{"compound": "clean molybdenum (110) surface", "system": "reaction CoCp2 → C10H9Co* + H* (by C-H scission; CoCp2 = bis(cyclopentadienyl)cobalt), 1.12 nm² cell, gas at 10 Pa", "method": "transition-state theory on r²SCAN+rVV10", "remark": "this method missed its lab check on sticking probabilities; crowded by its periodic images; the adsorbed molecule has a nearly broken bond", "Ea(from adsorbed state, 250 °C) in the Arrhenius rate law [eV]": 0.40, "log10 A (s⁻¹), reaction from the adsorbed state, 250 °C": 13.2, "log10 of the forward rate constant from the adsorbed state (s⁻¹) at 250 °C": 9.3}
{"compound": "HfO₂ (amorphous, bare surface)", "system": "reaction [C6H5N]H* + HfCl4 → [C6H5N]HfCl3* + HCl at a full inhibitor layer of aniline (bound by aniline → C6H6N* + H*; 1.7 per nm²), less one molecule per cell,, 1.19 nm² cell, gas at 10 Pa", "method": "transition-state theory on HSE06-D3(BJ)//r²SCAN+rVV10", "remark": "not checked against measurements; from a constrained structure, not a true saddle; one patch of a glass that a learned potential made; the reference layer relaxed to a lower form; the true top may be higher; with estimated vibrations", "Ea(from adsorbed state, 250 °C) in the Arrhenius rate law [eV]": 1.95, "log10 of the forward rate constant from the adsorbed state (s⁻¹) at 250 °C": -5.7, "log10 of the reactive sticking coefficient at 250 °C": 0.0}
{"compound": "a-Si₂N₂O with NH₂, OH and NH surface densities of 1.7, 3.4 and 3.4 nm⁻²", "system": "reaction N-H* + Hf(NMe2)4 → N-Hf(NMe2)3* + HNMe2 (Hf(NMe2)4 = tetrakis(dimethylamido)hafnium) at a full inhibitor layer of (dimethylamino)trimethylsilane (bound by SiMe3(NMe2) + H* → SiC3H9* + C2H7N; 2.5 per nm²), 1.18 nm² cell, gas at 10 Pa", "method": "transition-state theory on ωB97M-V//r²SCAN+rVV10", "remark": "not checked against measurements; its edge-sharing tetrahedra may be unusually reactive; one patch of a glass that a learned potential made; the slab has a lower form; with estimated vibrations", "Ea(from adsorbed state, 250 °C) in the Arrhenius rate law [eV]": 2.12, "log10 of the forward rate constant from the adsorbed state (s⁻¹) at 250 °C": -14.4, "log10 of the rate constant of the reverse reaction in s⁻¹ at 250 °C": 6.8, "log10 of the reactive sticking coefficient at 250 °C": -26.4}
{"compound": "clean copper (111) surface", "system": "reaction [C4H7O2]* + Hf(NMe2)4 → NMe2* + [C4H7O2]Hf(NMe2)3* (Hf(NMe2)4 = tetrakis(dimethylamido)hafnium) at a full inhibitor layer of butanoic acid (bound by nPrCOOH → C4H7O2* + ½ H2; 6.1 per nm²), 1.48 nm² cell, gas at 10 Pa", "method": "transition-state theory on optB88-vdW//r²SCAN+rVV10", "remark": "not checked against measurements; a surface atom is drawn up, over an unknown barrier; from a constrained structure, not a true saddle; with estimated vibrations", "Ea(from adsorbed state, 250 °C) in the Arrhenius rate law [eV]": 3.56, "log10 of the forward rate constant from the adsorbed state (s⁻¹) at 250 °C": -24.4, "log10 of the reactive sticking coefficient at 250 °C": -37.0}
{"compound": "OH-terminated disordered RuO₂ layer on Ru(0001) at 3.8 OH/nm², modelling native ruthenium oxide", "system": "reaction MoCl5 → MoCl4* + Cl* at a full inhibitor layer of 3-hexyne (bound by hexyne → C6H10*; 0.6 per nm²), 1.57 nm² cell, gas at 10 Pa", "method": "transition-state theory on r²SCAN+rVV10", "remark": "not checked against measurements; from a constrained structure, not a true saddle; its electronic state is in doubt; one patch of a glass that a learned potential made; with estimated vibrations", "Ea(from adsorbed state, 400 °C) in the Arrhenius rate law [eV]": 0.31, "log10 A (s⁻¹), reaction from the adsorbed state, 400 °C": 13.2, "log10 of the forward rate constant from the adsorbed state (s⁻¹) at 400 °C": 10.9, "log10 of the forward rate per site in s⁻¹ at 400 °C, ignoring the reverse reaction": 4.1}
{"compound": "bare β-Mo2N(001)", "system": "reaction MoCl5 → MoCl4* + Cl*, 1.44 nm² cell, gas at 10 Pa", "method": "transition-state theory on optB88-vdW//r²SCAN+rVV10", "remark": "r2SCAN+rVV10 missed its lab check on sticking probabilities; its electronic state is in doubt; r2SCAN+rVV10's magnetism here may be an artefact; the slab has a lower form", "Ea(from adsorbed state, 250 °C) in the Arrhenius rate law [eV]": 0.29, "log10 of the forward rate constant from the adsorbed state (s⁻¹) at 250 °C": 10.1, "log10 of the rate constant of the reverse reaction in s⁻¹ at 250 °C": 5.5, "log10 of the reactive sticking coefficient at 250 °C": 0.0}
{"compound": "bare W(110)", "system": "reaction Hf(NMe2)4 → C8H23HfN4* + H* (by C-H scission; Hf(NMe2)4 = tetrakis(dimethylamido)hafnium) at a full inhibitor layer of benzoic acid (bound by PhCOOH → C7H5O2* + ½ H2; 2.0 per nm²), 1.48 nm² cell, gas at 10 Pa", "method": "transition-state theory on rev-vdW-DF2//r²SCAN+rVV10", "remark": "not checked against measurements; with estimated vibrations", "Ea(from adsorbed state, 250 °C) in the Arrhenius rate law [eV]": 0.69, "log10 of the forward rate constant from the adsorbed state (s⁻¹) at 250 °C": 1.8, "log10 of the rate constant of the reverse reaction in s⁻¹ at 250 °C": 4.5, "log10 of the reactive sticking coefficient at 250 °C": -11.0}
{"compound": "a-Si₃N₄ surface bearing 4.3 NH₂ groups and 4.3 NH groups per nm²", "system": "reaction N-H* + Ru(EtCp)2 → N-Ru(EtCp)* + EtCpH (Ru(EtCp)2 = bis(ethylcyclopentadienyl)ruthenium) at a full inhibitor layer of pinacolborane (bound by HBpin + H* → BC6H12O2* + H2; 1.7 per nm²), less one molecule per cell,, 1.16 nm² cell, gas at 10 Pa", "method": "transition-state theory on ωB97M-V//r²SCAN+rVV10", "remark": "not checked against measurements; its edge-sharing tetrahedra may be unusually reactive; one patch of a glass that a learned potential made; the slab has a lower form; with estimated vibrations", "Ea(from adsorbed state, 250 °C) in the Arrhenius rate law [eV]": 2.77, "log10 of the forward rate constant from the adsorbed state (s⁻¹) at 250 °C": -13.7, "log10 of the rate constant of the reverse reaction in s⁻¹ at 250 °C": 9.8, "Arrhenius activation energy for desorption of the gaseous product at 250 °C [eV]": 0.82, "common logarithm of k_des in s⁻¹ for the volatile product at 250 °C": 10.5, "log10 of the reactive sticking coefficient at 250 °C": -20.6}